SrSn3Te4 in P4/mmm by HSE06 -> ε$_{∞}$ 25.9, real part of the refractive index 5.09, refractive index anisotropy (Δn) 0.917, below-bandgap Fresnel reflectance 0.451, electronic polarizability 56.7 Å³ per formula unit
ZnLaPO in P4/nmm, no. 129, temp. 300 K by r2SCAN -> median v$_{g}$ (heat carriers, highest-κ direction) 1.9 km/s, median τ of heat-carrying phonons along the κ$_{max}$ direction 12 ps